Calculated properties

[rev-vdW-DF2] Cu_3/MgO(100) (clean surface), no reaction with the surface (remark: the same calculation in r2SCAN+rVV10 missed its lab check; the flat form isn't level): energy of the heaped or upright form less the flat-lying form = -0.28 eV
[r2SCAN+rVV10] adsorbed iron cluster of 4 atoms on clean monoclinic HfO2(-111), no reaction with the surface (remark: this method missed its lab check): energy of the heaped or upright form less the flat-lying form = 0.01 eV